{"formula": "K2BeO2", "sg": "P21/c", "xc": "PBEsol+D3", "theoretical widest gap in the density of states around EF [eV]": 3.093, "theoretical energy of the lowest unoccupied state relative to the highest occupied state [eV]": 3.093}
{"formula": "CsVCl6(110) slab", "sg": "F-43m", "case": "7.1 Å thick", "xc": "HSE06", "mean nearest-neighbour distance [Å]": 2.401, "z_max − z_min of the slab's atomic positions [Å]": 7.110, "smallest interatomic separation [Å]": 2.206}
{"formula": "Ga7As2Sb5", "sg": "Cm", "case": "neutral antimony-site vacancy (site 1 of 5), relative to the pure elements, supercell of 42 atoms", "xc": "r²SCAN", "remark": "doubtful: a label or description may not fit the structure that was computed", "formation energy E_f [eV]": 2.83}
{"formula": "RbMgBi", "sg": "P4/nmm", "xc": "HSE06", "conduction-band effective mass [m_e]": 0.09}
{"formula": "Sr3InO", "sg": "Pm-3m", "case": "tin at the indium position, substituted fraction x = 1/7", "xc": "vdW-DF2", "remark": "doubtful: it includes the strain energy of another functional's geometry", "ΔE_sub [eV]": -0.95}
{"formula": "Sc2SeS", "sg": "P63/mmc", "xc": "r2SCAN+rVV10+SOC", "density of states within about 0.4 eV of the Fermi energy [states/eV per atom]": 0.385}
{"formula": "Ta5Se8", "sg": "C2/m", "case": "Cl substituting for Se (site 1 of 3), 1 in 16", "xc": "HSE06", "density of states within about 0.4 eV of the Fermi energy [states/eV per atom]": 0.351}
{"formula": "RbK2I3", "sg": "Immm", "case": "Cs substituting for K, 1 in 10", "xc": "PBEsol", "remark": "doubtful: it relaxed to a cell whose proportions differ from the given one's by over 8%", "theoretical widest gap in the density of states around EF [eV]": 3.819, "theoretical energy of the lowest unoccupied state relative to the highest occupied state [eV]": 3.819}
{"formula": "Ir4In3Sn3", "sg": "P2/m", "xc": "PBEsol+SOC", "density of states within about 0.4 eV of the Fermi energy [states/eV per atom]": 0.406}
{"formula": "Ti5Sn(100) slab", "sg": "Cmmm", "case": "6.0 Å thick", "xc": "r²SCAN", "density of states within about 0.2 eV of the Fermi energy [states/eV per atom]": 1.341}
{"formula": "CaNi2Cu4", "sg": "I4/mmm", "xc": "PET-OMat-S (machine-learned potential)", "formation enthalpy [eV/atom]": -0.06}
{"formula": "Hf4Zr3C7", "sg": "R-3m", "case": "neutral zirconium on the hafnium site (site 1 of 2), 42-site supercell", "xc": "r²SCAN", "density of states within about 0.4 eV of the Fermi energy [states/eV per atom]": 0.133}
{"formula": "Mg2MnGaN4", "sg": "Pmn21", "case": "neutral N vacancy (site 3 of 3), 32-atom cell", "xc": "OFR2", "total spin magnetic moment of the cell [μ_B]": 9, "maximum site-projected spin moment [μ_B]": 2.436}
{"formula": "In4TeSe2S", "sg": "Pm", "case": "tin at the indium position (site 4 of 8), substituted fraction x = 1/16", "xc": "r2SCAN+D3(BJ)", "unit cell dimension a [Å]": 7.068, "unit-cell parameter b [Å]": 4.081, "c lattice constant [Å]": 17.07, "average distance from the impurity site to the 4 nearest atoms [Å]": 2.751, "relative change in mean atomic volume [%]": 0.873}
{"formula": "Fe5Co3Pd2(101) slab", "sg": "P4/mmm", "case": "10.8 Å thick", "xc": "HSE06", "magnetic moment [μB per atom]": 2.20}
{"formula": "Pd2InF8", "sg": "C2/m", "case": "neutral hydrogen interstitial, 33-site supercell", "xc": "HSE06", "remark": "doubtful: the average over energy may be far from the value at the Fermi level itself, and can even change the other way", "density of states within about 0.4 eV of the Fermi energy [states/eV per atom]": 0.109}
{"formula": "Sc3Zn2In", "sg": "P4/mmm", "xc": "HSEsol", "density of states within about 0.2 eV of the Fermi energy [states/eV per atom]": 0.453}
{"formula": "Hf4PtS10", "sg": "C2/m", "case": "two-dimensional (2D) nanosheet, 2L", "xc": "N12-SX", "theoretical Eg [eV]": 2.19}
{"formula": "ZnP2O4H4", "sg": "Pmma", "case": "neutral Zn vacancy, 44-atom cell", "xc": "rVV10", "total spin magnetic moment of the cell [μ_B]": 2, "maximum site-projected spin moment [μ_B]": 0.239}
{"formula": "MoCS(010) slab", "sg": "Cmc21", "case": "15.1 Å thick", "xc": "LDA", "density of states within about 0.2 eV of the Fermi energy [states/eV per atom]": 0.483}
{"formula": "In3GaSb4", "sg": "C2", "case": "neutral antimony interstitial, relative to the pure elements, supercell of 24 atoms", "xc": "vdW-DF-C09", "remark": "doubtful: it includes the strain energy of another functional's geometry", "formation energy E_f [eV]": 1.20}
{"formula": "β-B3Si", "case": "platinum at the boron position (site 2 of 4), substituted fraction x = 1/24", "xc": "r²SCAN", "ΔE_sub [eV]": 3.96}
{"formula": "Zr2IrP", "sg": "P21/m", "xc": "r²SCAN", "formation enthalpy [eV/atom]": -1.20}
{"formula": "NbPd", "sg": "C2/m", "xc": "r²SCAN", "formation enthalpy [eV/atom]": -0.24}
{"formula": "MgCd3Zn2O6", "sg": "Cm", "case": "indium at the cadmium position (site 1 of 3), substituted fraction x = 1/6", "xc": "r²SCAN", "unit cell dimension a [Å]": 18.24, "unit-cell parameter b [Å]": 3.421, "c lattice constant [Å]": 5.294, "average distance from the impurity site to the 4 nearest atoms [Å]": 2.134, "relative change in mean atomic volume [%]": -0.303}
{"formula": "Cs2SrCdAs2", "sg": "P-4m2", "case": "rubidium at the cesium position, substituted fraction x = 1/8", "xc": "r²SCAN", "theoretical widest gap in the density of states around EF [eV]": 0.965, "theoretical energy of the lowest unoccupied state relative to the highest occupied state [eV]": 0.965}
{"formula": "CuSbTe", "sg": "Pnma", "xc": "PET-OMat-S (machine-learned potential)", "VRH shear modulus G [GPa]": 15.94, "Hill-averaged Young's modulus [GPa]": 42.65, "Poisson's ratio (Voigt–Reuss–Hill average)": 0.338, "polycrystalline longitudinal sound velocity [km/s]": 3.304, "polycrystalline transverse sound velocity [km/s]": 1.634, "Debye temperature derived from elastic moduli [K]": 177.7}
{"formula": "AlB2-type chromium diboride", "xc": "LDA", "remark": "doubtful: it includes the strain energy of another functional's geometry", "formation enthalpy [eV/atom]": -0.38, "measured": "formation enthalpy = -125.5 kJ/mol, or -0.4336 eV/atom (hexagonal, 298 K)"}
{"formula": "HfTi2Te6", "case": "two-dimensional (2D) nanosheet", "xc": "r2SCAN+rVV10", "theoretical energy of the lowest unoccupied state relative to the highest occupied state [eV]": 0.000}
{"formula": "RuCo2Ni2Al5", "sg": "Cm", "case": "silver at the cobalt position (14-fold site), substituted fraction x = 1/6", "xc": "MS-PBEl", "density of states within about 0.4 eV of the Fermi energy [states/eV per atom]": 0.271, "spin polarisation near the Fermi level [%]": 3.23, "total spin magnetic moment of the cell [μ_B]": 5.918, "maximum site-projected spin moment [μ_B]": 1.113}
{"formula": "BeCdHgTe3(010) slab", "sg": "Cm", "case": "6.5 Å thick", "xc": "HSE06", "theoretical Eg [eV]": 2.17}
{"formula": "BaSrAl2(110) slab", "sg": "Cmcm", "case": "8.8 Å thick", "xc": "PBEsol", "mean nearest-neighbour distance [Å]": 2.979, "z_max − z_min of the slab's atomic positions [Å]": 8.011, "smallest interatomic separation [Å]": 2.530}